First-principles data

* Ag3Au in R-3m, (11-20) surface plane, 5.7 Å film: PET-OMat-S (machine-learned potential) surface energy 0.8 J/m²